First-principles data

| crystal | system | theory | remark | result |
|---|---|---|---|---|
| an adlayer of atomic Br on Sc/Si-terminated ScSi(010) (axes c < a < b) | 1.16 nm² cell | r2SCAN+rVV10//rev-vdW-DF2 | not checked against measurements; the surface itself rearranges; at best metastable in rev-vdW-DF2; the program warned about an electronic state | E_f per adsorbate at 10.3 nm⁻² (average, referenced to Br2(g)) -2.12 eV |
| amorphous oxide with a metal composition of In:Ga:Zn = 5:1:6 | Zn atom (bonded to 4 O at 1.94 to 1.99 Å), defect-free, quenched sample 2 | LAK on r2SCAN geometries | such values missed their lab check; a learned potential made the glass | ⁶⁷Zn quadrupole coupling constant (C_Q) 17.6 MHz |
| amorphous oxide with a metal composition of In:Ga:Zn = 4:1:1 | O atom (bonded to 2 In and 2 Zn; 2.85 Å from the defect) at an O vacancy holding one H (charge -1; as H on metal; the missing O was bonded to 3 In and 1 Zn; nearest metals Ga at 1.7 Å, In at 1.7 Å, In at 2.5 Å, In at 2.9 Å and Zn at 3.2 Å) | LAK on r2SCAN geometries | such values missed their lab check; a learned potential made the glass; metals trap two of the electrons, and in HSE06 such forms are almost never as stable as charge +1 | electric quadrupole coupling constant C_Q of the O-17 nucleus 1.79 MHz |
| the gas-phase dissociative ionization e⁻ + Si(SiH3)Cl2 → SiCl2 + SiH3⁺ + 2 e⁻ | - | B2GP-PLYP-D3(BJ)//ωB97X-D3(BJ) | not checked against measurements | 0 K thermochemical threshold energy 9.60 eV |